Relaxed structures from a DFT study of interstitial H near the interface of SiO2 on the polar faces of Al0.25Ga0.75N

They can include metastable forms and reference structures, such as a clean host or a free molecule. Learned potentials proposed many of the starting structures, and made any amorphous part.

A periodic cell (Al20Ga59H7N75O73Si33, charge +1), relaxed in r2SCAN:
267
Lattice="11.4786 0 0 -0.4415 11.4701 0 0.8757 -0.6175 24.9292" pbc="T T T"
N 8.508 7.153 0.495
N 2.317 8.82 0.453
N 4.638 11.048 0.584
N 9.425 4.137 0.684
N 6.256 4.876 0.749
N 3.311 5.699 0.726
N 0.179 6.429 0.707
N 5.434 7.918 0.689
N 1.053 3.378 0.849
N 10.773 9.547 0.846
N 1.901 0.403 0.866
N 10.394 1.115 0.928
N 7.244 1.888 0.864
N 7.802 10.312 0.852
N 4.151 2.677 0.95
Ga 8.049 5.383 1.247
Ga 10.311 7.695 1.227
Ga 4.111 9.286 1.215
Ga 6.807 0.07 1.342
Ga 3.763 0.831 1.308
Ga 11.174 4.683 1.335
Ga 1.939 7.017 1.266
Ga 7.235 8.499 1.301
Al 1.072 10.053 1.275
Ga 9.034 2.374 1.399
Ga 2.806 3.957 1.425
Al 5.037 6.158 1.375
Al 9.506 10.839 1.434
Al 0.614 1.641 1.453
Ga 5.928 3.151 1.494
N 8.063 5.433 3.238
N 10.305 7.71 3.212
N 4.131 9.216 3.226
N 1.128 9.974 3.201
N 6.795 0.076 3.3
N 3.75 0.842 3.29
N 0.653 1.633 3.321
N 8.999 2.392 3.349
N 11.197 4.679 3.286
N 5.031 6.207 3.28
N 1.999 7.006 3.258
N 7.185 8.471 3.257
N 9.473 10.783 3.312
N 5.933 3.189 3.41
N 2.833 3.985 3.363
Ga 1.974 0.316 3.875
Ga 10.351 1.114 3.921
Ga 4.146 2.641 3.94
Ga 1.056 3.424 3.94
Ga 9.42 4.197 3.915
Al 6.348 4.961 3.904
Al 3.285 5.739 3.901
Ga 0.195 6.471 3.868
Ga 8.545 7.207 3.873
Al 5.449 7.978 3.859
Al 2.408 8.752 3.88
Ga 10.812 9.491 3.856
Ga 7.686 10.265 3.899
Ga 4.597 11.009 3.915
Ga 7.235 1.859 3.958
N 1.968 0.331 5.833
N 6.363 4.957 5.802
N 3.257 5.753 5.81
N 8.567 7.23 5.83
N 5.447 8.019 5.782
N 2.438 8.737 5.82
N 10.811 9.507 5.815
N 10.351 1.107 5.862
N 7.221 1.824 5.902
N 4.142 2.641 5.89
N 1.025 3.436 5.878
N 9.478 4.205 5.87
N 0.229 6.444 5.853
N 7.652 10.307 5.864
N 4.625 10.997 5.896
Ga 9.011 2.39 6.441
Ga 2.808 3.955 6.444
Al 11.218 4.692 6.446
Al 1.964 6.987 6.427
Ga 10.345 7.731 6.438
Ga 9.46 10.777 6.426
Al 6.791 0.076 6.478
Ga 3.729 0.833 6.475
Ga 0.647 1.618 6.464
Ga 5.931 3.174 6.47
Ga 8.116 5.452 6.496
Ga 5.044 6.223 6.464
Ga 7.228 8.497 6.452
Al 4.172 9.245 6.453
Ga 1.092 10.024 6.46
N 11.225 4.672 8.338
N 1.982 6.988 8.35
N 6.779 0.091 8.393
N 0.683 1.578 8.419
N 9.006 2.378 8.368
N 5.903 3.21 8.432
N 2.84 3.926 8.387
N 10.333 7.759 8.391
N 7.214 8.467 8.414
N 4.226 9.213 8.401
N 9.463 10.769 8.371
N 3.705 0.88 8.45
N 8.076 5.433 8.458
N 5.105 6.209 8.456
N 1.105 10.091 8.453
Al 4.15 2.683 8.918
Ga 0.175 6.463 8.943
Al 1.987 0.376 9.048
Ga 10.341 1.102 8.953
Ga 7.24 1.897 9.009
Ga 1.065 3.394 9.029
Ga 9.458 4.158 9.002
Ga 3.316 5.692 9.018
Al 5.519 7.954 9.034
Ga 2.428 8.775 8.974
Ga 10.791 9.531 9.034
Ga 7.688 10.268 8.976
Ga 4.581 11.032 9.034
Al 6.364 4.928 9.105
Ga 8.581 7.221 9.072
N 4.12 2.787 10.755
N 10.323 1.124 10.862
N 9.478 4.092 10.917
N 0.229 6.493 10.87
N 7.691 10.277 10.906
N 2.013 0.406 11.019
N 7.28 1.895 10.971
N 1.027 3.318 10.987
N 3.258 5.761 11.012
N 8.651 7.201 11.021
N 5.654 7.853 10.989
N 2.347 8.762 10.976
N 10.752 9.57 11.042
N 6.371 4.898 11.081
N 4.517 11.066 11.081
Al 1.931 6.982 11.243
H 5.059 8.613 11.312
Ga 6.819 0.106 11.533
Ga 3.808 1.127 11.549
Al 9.048 2.368 11.546
Ga 11.232 4.68 11.52
Ga 9.408 10.86 11.517
Al 0.556 1.562 11.569
Ga 5.866 3.075 11.561
Ga 2.772 3.935 11.642
Ga 8.21 5.384 11.638
Ga 0.975 10.123 11.588
Ga 10.401 7.705 11.745
Ga 7.403 8.498 11.673
Ga 5.035 6.134 11.796
Al 3.489 9.823 11.932
O 5.03 1.974 13.019
O 11.708 0.891 13.16
O 9.329 2.113 13.235
H 2.845 3.82 13.159
H 10.629 7.895 13.25
O 6.939 -0.074 13.299
O 11.382 5.161 13.257
O 2.376 9.96 13.302
O 8.687 5.257 13.365
O 7.523 8.898 13.449
O 4.969 6.116 13.62
O 9.071 11.021 13.755
Si 10.298 1.057 13.963
Si 7.488 10.39 14.052
Si 10.072 5.244 14.185
O 3.196 7.758 14.531
Si 5.17 2.294 14.637
O 6.353 3.431 14.719
Si 2.909 9.326 14.777
O 4.333 10.08 14.837
Si 4.082 6.42 14.935
O 3.703 2.757 15.133
O 10.127 3.997 15.201
O 2.955 5.273 15.198
O 10.078 6.562 15.162
O 5.582 1.028 15.54
O 10.635 1.457 15.486
O 6.861 10.442 15.555
O 1.125 3.265 15.665
Si 2.655 3.794 15.807
O 7.718 5.629 15.847
Si 5.323 10.922 15.831
Si 11.042 2.963 16.006
Si 7.078 4.119 16.02
O 1.907 9.553 15.989
O 4.962 6.668 16.312
Si 8.922 6.69 16.271
O 8.623 8.289 16.508
O 8.078 3.049 16.705
O 10.906 9.666 16.66
O 5.85 4.335 17.059
Si 0.914 9.395 17.275
O 4.79 10.56 17.302
O 2.93 3.844 17.372
Si 9.45 9.414 17.355
O 10.568 3.071 17.561
Si 5.527 5.819 17.627
O 8.584 10.765 17.6
O 9.423 6.189 17.727
Si 9.005 2.988 18.049
O 1.015 7.918 17.963
O 1.354 10.534 18.349
O 6.87 6.313 18.442
O 4.343 5.672 18.706
O 8.799 1.607 18.837
Si 3.099 4.627 18.755
Si 5.305 -0.466 18.866
Si 8.418 0.051 18.926
Si 8.371 5.799 18.902
O 9.863 8.957 18.858
O 8.508 4.185 19.038
O 1.789 5.535 19.029
O 6.841 -0.09 19.093
O 4.425 0.884 19.081
Si 1.335 7.058 19.327
O 3.388 3.43 19.786
O 4.392 9.727 19.763
Si 1.638 -0.358 19.872
O 2.073 1.191 20.041
Si 3.568 1.855 20.083
O 2.553 7.823 20.057
Si 9.898 9.866 20.216
O 8.601 10.814 20.245
O 8.84 6.508 20.269
O 11.517 6.895 20.295
O 11.146 10.882 20.309
Si 3.245 9.113 20.741
O 2.133 10.281 20.89
Si 10.117 7.127 21.058
O 9.943 8.717 21.331
O 4.376 1.891 21.477
O 5.81 -0.27 22.065
O 3.664 8.656 22.248
Si 5.27 1.147 22.577
O 10.072 6.439 22.55
O 5.363 4.164 23.237
O 1.576 7.296 23.243
O 6.159 8.619 23.155
O 11.49 4.274 23.278
O 2.768 4.675 23.349
O 6.468 1.918 23.362
O 10.22 1.898 23.38
O 8.797 4.089 23.39
O 7.397 6.228 23.405
O 1.567 0.858 23.492
O 4.684 6.592 23.543
Ga 6.034 10.36 23.51
O 8.222 -0.583 23.568
O 8.731 8.303 23.602
Si 2.722 8.361 23.557
O 10.356 10.323 23.621
O 4.149 0.639 23.716
Ga 7.035 3.699 23.723
Ga 1.21 5.557 23.677
Si 8.953 6.715 23.688
O 2.022 9.841 23.693
Si 10.229 3.444 23.793
Si 6.156 7.221 23.839
Ga 11.3 0.57 23.871
Si 4.218 5.055 23.85
Si 2.74 -0.071 24.03
Si 8.881 9.836 24.006
H 8.083 1.243 24.767
H 1.961 2.752 24.752
H 11.594 9.024 24.754
H 5.116 2.1 24.865

A periodic cell (Al20Ga59H7N75O73Si33, charge +1), relaxed in r2SCAN:
267
Lattice="11.4786 0 0 -0.4415 11.4701 0 0.8757 -0.6175 24.9292" pbc="T T T"
N 2.294 8.835 0.446
N 8.489 7.172 0.493
N 4.619 11.059 0.582
N 9.398 4.155 0.686
N 6.236 4.893 0.748
N 3.289 5.716 0.725
N 0.154 6.444 0.706
N 5.418 7.929 0.686
N 1.029 3.394 0.847
N 10.75 9.56 0.844
N 7.781 10.32 0.843
N 1.876 0.413 0.861
N 10.369 1.129 0.929
N 7.219 1.901 0.866
N 4.127 2.696 0.951
Ga 10.286 7.709 1.228
Ga 4.089 9.296 1.208
Ga 6.788 0.081 1.34
Ga 3.74 0.846 1.297
Ga 11.148 4.699 1.336
Ga 8.025 5.404 1.251
Ga 1.914 7.03 1.264
Ga 7.215 8.512 1.302
Al 1.049 10.064 1.274
Al 0.591 1.655 1.448
Ga 9.009 2.39 1.397
Ga 2.781 3.974 1.424
Al 5.014 6.173 1.375
Al 9.482 10.852 1.431
Ga 5.904 3.169 1.494
N 8.031 5.453 3.247
N 10.27 7.721 3.214
N 4.104 9.225 3.221
N 1.101 9.984 3.197
N 6.772 0.089 3.299
N 3.724 0.856 3.279
N 0.627 1.648 3.316
N 8.971 2.41 3.345
N 11.166 4.694 3.287
N 5.003 6.222 3.282
N 1.968 7.015 3.26
N 7.157 8.486 3.259
N 9.444 10.796 3.31
N 5.905 3.21 3.411
N 2.805 4 3.362
Ga 1.947 0.329 3.864
Ga 10.324 1.131 3.911
Ga 4.118 2.654 3.934
Ga 1.028 3.439 3.937
Ga 9.388 4.214 3.918
Al 6.315 4.98 3.916
Al 3.259 5.752 3.904
Ga 0.16 6.485 3.87
Ga 8.511 7.225 3.889
Al 5.422 7.991 3.861
Al 2.38 8.762 3.877
Ga 10.783 9.499 3.851
Ga 7.659 10.275 3.905
Ga 4.568 11.02 3.903
Ga 7.207 1.878 3.951
N 1.936 0.34 5.817
N 6.322 4.98 5.821
N 3.231 5.762 5.817
N 5.417 8.03 5.786
N 2.406 8.74 5.815
N 10.78 9.508 5.807
N 10.322 1.125 5.851
N 7.189 1.848 5.892
N 4.112 2.65 5.882
N 0.994 3.451 5.875
N 9.438 4.223 5.875
N 0.18 6.458 5.858
N 8.518 7.251 5.856
N 7.624 10.316 5.877
N 4.593 11.007 5.88
Ga 8.979 2.403 6.436
Ga 2.78 3.961 6.443
Al 11.182 4.702 6.445
Al 1.922 6.987 6.419
Al 4.141 9.256 6.448
Ga 1.058 10.032 6.445
Ga 9.447 10.791 6.409
Al 6.756 0.1 6.452
Ga 3.697 0.841 6.463
Ga 0.621 1.629 6.453
Ga 5.894 3.19 6.472
Ga 8.077 5.468 6.514
Ga 5.008 6.252 6.497
Ga 10.296 7.746 6.459
Ga 7.175 8.512 6.489
N 11.184 4.672 8.338
N 1.922 6.963 8.333
N 9.47 10.785 8.348
N 6.749 0.128 8.354
N 3.674 0.881 8.428
N 0.662 1.584 8.403
N 8.977 2.388 8.364
N 5.863 3.23 8.437
N 2.814 3.919 8.387
N 10.256 7.774 8.427
N 4.185 9.224 8.379
N 1.069 10.089 8.423
N 8.031 5.452 8.484
N 5.061 6.254 8.515
N 7.139 8.513 8.49
Ga 10.325 1.117 8.945
Al 4.117 2.671 8.929
Ga 0.106 6.468 8.939
Ga 2.383 8.759 8.92
Ga 7.681 10.342 8.888
Al 1.958 0.367 9.031
Ga 7.207 1.92 9.003
Ga 1.037 3.394 9.022
Ga 9.419 4.165 8.999
Ga 3.266 5.683 9.015
Ga 4.56 11.04 9.009
Al 6.313 4.945 9.124
Ga 8.493 7.248 9.12
Ga 10.779 9.541 9.063
Al 5.433 8.011 9.157
N 4.087 2.707 10.772
N 7.79 10.49 10.826
N 10.332 1.143 10.852
N 9.45 4.074 10.918
N 0.129 6.495 10.87
N 2.37 8.677 10.866
N 1.992 0.379 10.991
N 7.261 1.911 10.965
N 0.997 3.308 10.977
N 3.163 5.694 11.015
H 7.654 9.507 11.009
N 4.536 11.001 11.007
N 6.303 4.907 11.1
N 8.5 7.202 11.097
N 10.829 9.565 11.08
Al 1.855 6.949 11.184
N 5.32 8.025 11.216
Ga 6.763 0.137 11.516
Ga 3.798 0.98 11.486
Al 0.566 1.546 11.549
Al 9.033 2.346 11.541
Ga 11.206 4.669 11.515
Ga 5.816 3.056 11.577
Ga 1.184 10.043 11.57
Ga 9.534 10.885 11.562
Ga 2.74 3.857 11.65
Ga 8.171 5.305 11.652
Al 3.93 9.334 11.702
Ga 4.89 6.113 11.797
Ga 10.325 7.735 11.772
Ga 7.045 7.987 12.061
O 5.108 1.956 13.031
O 11.697 0.912 13.15
O 2.694 9.753 13.123
O 9.296 2.099 13.238
H 2.839 3.758 13.167
O 6.919 -0.193 13.255
O 11.388 5.142 13.251
H 10.507 7.865 13.285
O 8.691 5.278 13.377
O 7.612 8.861 13.498
O 5.074 6.102 13.626
O 9.088 11.019 13.729
Si 10.299 1.073 13.962
Si 7.523 10.38 14.049
Si 10.089 5.231 14.19
Si 5.228 2.258 14.646
O 3.286 7.683 14.603
Si 3.02 9.268 14.698
O 6.395 3.411 14.77
O 4.423 10.012 14.926
Si 4.178 6.362 14.961
O 3.748 2.683 15.144
O 10.158 3.973 15.192
O 3.058 5.202 15.18
O 10.114 6.536 15.18
O 5.655 0.996 15.545
O 10.652 1.45 15.486
O 6.946 10.455 15.561
O 1.172 3.245 15.654
Si 2.714 3.741 15.802
O 1.903 9.534 15.829
O 7.775 5.578 15.892
Si 5.397 10.899 15.869
Si 11.088 2.952 16.001
Si 7.137 4.066 16.073
O 5.069 6.591 16.329
Si 8.969 6.656 16.303
O 8.656 8.255 16.521
O 10.933 9.651 16.647
O 8.148 2.996 16.74
O 5.931 4.272 17.14
Si 0.978 9.386 17.177
O 2.987 3.813 17.367
Si 9.489 9.384 17.361
O 4.914 10.561 17.359
O 10.642 3.067 17.562
O 8.621 10.732 17.631
Si 5.604 5.769 17.668
O 9.49 6.167 17.754
O 1.08 7.925 17.915
Si 9.088 2.959 18.077
O 1.45 10.531 18.242
O 6.939 6.277 18.486
Si 3.14 4.617 18.741
O 4.394 5.651 18.719
Si 5.391 -0.458 18.917
O 8.919 1.578 18.872
Si 8.446 5.772 18.934
O 9.895 8.901 18.856
Si 8.492 0.033 18.967
O 1.834 5.539 18.974
O 4.495 0.885 19.108
O 8.592 4.157 19.065
O 6.916 -0.055 19.172
Si 1.389 7.062 19.284
Si 1.7 -0.371 19.768
O 3.412 3.43 19.787
O 4.471 9.722 19.794
O 2.108 1.182 19.959
O 2.613 7.817 20.017
Si 3.594 1.853 20.071
Si 9.971 9.832 20.196
O 11.206 10.863 20.188
O 8.914 6.49 20.296
O 11.585 6.879 20.277
O 8.671 10.772 20.274
Si 3.285 9.108 20.722
O 2.17 10.277 20.817
Si 10.199 7.117 21.068
O 10.06 8.71 21.334
O 4.349 1.896 21.494
O 5.79 -0.259 22.074
O 3.652 8.66 22.246
Si 5.253 1.158 22.588
O 10.112 6.449 22.574
O 5.344 4.171 23.241
O 1.554 7.311 23.237
O 6.155 8.632 23.155
O 11.485 4.266 23.286
O 2.751 4.699 23.346
O 6.453 1.929 23.368
O 10.191 1.909 23.387
O 8.781 4.105 23.383
O 7.399 6.247 23.397
O 1.548 0.879 23.494
O 4.682 6.601 23.538
Si 2.699 8.378 23.547
Ga 6.02 10.37 23.514
O 8.205 -0.567 23.567
O 8.737 8.322 23.57
O 10.341 10.343 23.618
O 4.133 0.651 23.729
Ga 7.02 3.713 23.723
Ga 1.187 5.571 23.675
Si 8.957 6.735 23.679
O 2.002 9.86 23.67
Si 10.209 3.456 23.795
Si 4.202 5.07 23.849
Si 6.151 7.231 23.835
Ga 11.282 0.588 23.872
Si 2.718 -0.056 24.027
Si 8.867 9.851 23.996
H 8.056 1.257 24.769
H 1.934 2.771 24.75
H 11.57 9.036 24.752
H 5.094 2.125 24.866

A periodic cell (Al20Ga59H7N75O73Si33, charge +1), relaxed in r2SCAN:
267
Lattice="11.4786 0 0 -0.4415 11.4701 0 0.8757 -0.6175 24.9292" pbc="T T T"
N 2.296 8.827 0.446
N 8.492 7.163 0.49
N 4.621 11.052 0.581
N 9.402 4.144 0.684
N 6.239 4.883 0.748
N 3.292 5.706 0.722
N 0.157 6.435 0.704
N 5.419 7.921 0.684
N 1.032 3.384 0.847
N 10.752 9.552 0.843
N 7.783 10.313 0.842
N 1.877 0.405 0.865
N 10.372 1.122 0.928
N 7.223 1.893 0.865
N 4.131 2.687 0.952
Ga 8.029 5.394 1.247
Ga 10.29 7.701 1.225
Ga 4.092 9.29 1.207
Ga 6.79 0.073 1.339
Ga 3.743 0.838 1.298
Ga 11.152 4.689 1.334
Ga 1.917 7.021 1.26
Ga 7.218 8.504 1.299
Al 1.05 10.056 1.273
Ga 9.012 2.381 1.4
Ga 2.784 3.964 1.422
Al 5.018 6.164 1.372
Al 9.484 10.845 1.429
Al 0.592 1.646 1.452
Ga 5.909 3.158 1.495
N 8.037 5.441 3.241
N 10.276 7.714 3.211
N 4.106 9.22 3.22
N 1.101 9.978 3.196
N 6.775 0.081 3.296
N 3.726 0.849 3.281
N 0.627 1.639 3.319
N 8.974 2.398 3.349
N 11.171 4.684 3.285
N 5.007 6.212 3.279
N 1.972 7.007 3.255
N 7.161 8.477 3.255
N 9.446 10.788 3.307
N 5.91 3.197 3.412
N 2.808 3.991 3.361
Ga 1.95 0.322 3.865
Ga 10.325 1.117 3.919
Ga 4.122 2.647 3.935
Ga 1.031 3.429 3.938
Ga 9.393 4.203 3.916
Al 6.322 4.968 3.909
Al 3.261 5.743 3.897
Ga 0.165 6.476 3.865
Ga 8.517 7.214 3.88
Al 5.425 7.983 3.853
Al 2.381 8.755 3.87
Ga 10.783 9.495 3.852
Ga 7.662 10.268 3.901
Ga 4.574 11.016 3.903
Ga 7.21 1.864 3.958
N 1.94 0.336 5.819
N 6.33 4.965 5.813
N 3.233 5.753 5.81
N 8.529 7.238 5.843
N 5.417 8.023 5.777
N 2.403 8.735 5.805
N 10.777 9.508 5.809
N 10.322 1.108 5.861
N 7.193 1.831 5.904
N 4.116 2.647 5.885
N 0.997 3.44 5.876
N 9.445 4.21 5.871
N 0.191 6.447 5.851
N 7.626 10.306 5.868
N 4.601 11.007 5.879
Ga 8.984 2.393 6.443
Ga 2.782 3.954 6.443
Al 11.186 4.693 6.443
Al 1.929 6.982 6.412
Ga 10.309 7.738 6.444
Al 4.137 9.257 6.426
Ga 1.057 10.028 6.441
Ga 9.434 10.777 6.433
Al 6.768 0.08 6.473
Ga 3.7 0.837 6.462
Ga 0.618 1.619 6.457
Ga 5.901 3.179 6.475
Ga 8.085 5.457 6.504
Ga 5.014 6.237 6.469
Ga 7.188 8.504 6.469
N 11.189 4.664 8.335
N 1.94 6.963 8.33
N 4.174 9.234 8.348
N 6.765 0.095 8.384
N 3.673 0.885 8.429
N 0.653 1.577 8.41
N 8.981 2.38 8.37
N 5.872 3.219 8.443
N 2.814 3.919 8.392
N 10.284 7.764 8.403
N 7.147 8.474 8.448
N 1.068 10.092 8.42
N 9.441 10.764 8.38
N 8.04 5.437 8.472
N 5.067 6.232 8.489
Al 4.121 2.673 8.928
Ga 0.126 6.458 8.929
Ga 2.382 8.765 8.913
Al 1.957 0.369 9.032
Ga 10.314 1.1 8.957
Ga 7.217 1.899 9.007
Ga 1.034 3.388 9.022
Ga 9.424 4.158 9.007
Ga 3.281 5.685 9.005
Al 5.425 7.995 9.047
Ga 7.67 10.274 8.993
Ga 4.555 11.047 9.01
Al 6.328 4.94 9.113
Ga 8.526 7.232 9.086
Ga 10.778 9.533 9.056
N 4.092 2.731 10.773
H 5.697 9.244 10.821
N 10.308 1.119 10.866
N 9.444 4.093 10.924
N 0.177 6.476 10.858
N 2.341 8.702 10.866
N 7.703 10.271 10.93
N 1.989 0.392 10.99
N 7.272 1.9 10.969
N 0.999 3.307 10.982
N 3.227 5.739 11.02
N 8.58 7.209 11.041
N 4.525 11.034 11.024
N 6.33 4.911 11.104
N 5.387 8.288 11.065
N 10.812 9.572 11.066
Al 1.885 6.963 11.185
Ga 6.805 0.115 11.536
Ga 3.792 1.009 11.5
Ga 11.204 4.668 11.522
Ga 9.443 10.845 11.534
Al 0.549 1.537 11.557
Al 9.036 2.362 11.554
Ga 5.835 3.031 11.576
Ga 2.737 3.867 11.646
Ga 1.134 10.068 11.56
Ga 8.191 5.384 11.667
Ga 10.381 7.723 11.741
Al 3.84 9.406 11.725
Ga 7.391 8.512 11.761
Ga 4.929 5.953 11.894
O 5.082 1.974 13.035
O 2.653 9.777 13.138
O 11.715 0.933 13.168
O 9.319 2.124 13.245
H 2.866 3.848 13.164
O 6.94 -0.103 13.298
O 11.39 5.148 13.256
H 10.559 7.856 13.257
O 8.696 5.256 13.384
O 7.561 8.894 13.519
O 5.031 6.092 13.673
O 9.089 11.036 13.753
Si 10.306 1.079 13.967
Si 7.514 10.408 14.076
Si 10.09 5.239 14.197
O 3.272 7.715 14.61
Si 5.211 2.283 14.65
Si 3.002 9.3 14.713
O 6.382 3.432 14.761
O 4.401 10.058 14.912
Si 4.134 6.389 15.004
O 3.73 2.728 15.13
O 10.161 3.995 15.216
O 3.009 5.239 15.229
O 10.102 6.555 15.173
O 10.647 1.46 15.495
O 5.621 1.03 15.567
O 6.92 10.485 15.586
O 1.161 3.253 15.686
Si 2.696 3.758 15.829
O 1.895 9.561 15.849
O 7.755 5.604 15.885
Si 5.372 10.929 15.875
Si 11.075 2.958 16.019
Si 7.123 4.091 16.064
Si 8.954 6.678 16.293
O 5.033 6.62 16.359
O 8.645 8.275 16.521
O 8.132 3.021 16.736
O 10.925 9.665 16.652
O 5.914 4.295 17.129
Si 0.964 9.403 17.191
O 2.997 3.802 17.39
Si 9.478 9.4 17.362
O 4.865 10.577 17.355
O 10.621 3.068 17.578
O 8.618 10.751 17.632
Si 5.587 5.782 17.683
O 9.471 6.181 17.745
O 1.072 7.937 17.918
Si 9.063 2.972 18.079
O 1.431 10.543 18.262
O 6.923 6.294 18.49
O 4.389 5.647 18.745
Si 3.131 4.618 18.761
Si 5.364 -0.45 18.914
O 8.877 1.593 18.875
Si 8.432 5.787 18.929
O 9.884 8.917 18.858
Si 8.471 0.042 18.964
O 1.823 5.545 18.968
O 4.478 0.898 19.119
O 8.571 4.173 19.064
O 6.895 -0.064 19.157
Si 1.379 7.069 19.283
Si 1.681 -0.365 19.79
O 3.387 3.438 19.817
O 4.448 9.731 19.793
O 2.094 1.185 19.987
O 2.603 7.817 20.022
Si 3.579 1.859 20.091
Si 9.951 9.844 20.201
O 11.186 10.875 20.208
O 8.903 6.502 20.292
O 11.574 6.889 20.275
O 8.65 10.783 20.273
Si 3.27 9.11 20.727
O 2.149 10.272 20.833
Si 10.187 7.125 21.064
O 10.041 8.717 21.335
O 4.344 1.898 21.509
O 5.793 -0.26 22.072
O 3.65 8.659 22.247
Si 5.253 1.152 22.593
O 10.108 6.448 22.567
O 5.349 4.168 23.236
O 1.556 7.303 23.237
O 6.153 8.625 23.152
O 11.485 4.262 23.282
O 2.753 4.689 23.343
O 6.452 1.923 23.376
O 10.195 1.902 23.382
O 8.784 4.097 23.384
O 7.399 6.239 23.395
O 1.552 0.871 23.493
O 4.681 6.596 23.537
Si 2.699 8.37 23.549
Ga 6.022 10.364 23.511
O 8.207 -0.573 23.565
O 8.734 8.315 23.573
O 10.343 10.335 23.62
O 4.137 0.636 23.734
Ga 7.022 3.706 23.723
Ga 1.19 5.562 23.673
Si 8.957 6.728 23.677
O 1.999 9.851 23.678
Si 10.211 3.448 23.793
Si 4.205 5.063 23.845
Si 6.151 7.225 23.832
Ga 11.285 0.581 23.871
Si 2.719 -0.065 24.03
Si 8.868 9.844 23.996
H 8.061 1.25 24.768
H 1.938 2.757 24.75
H 11.573 9.029 24.75
H 5.102 2.115 24.867
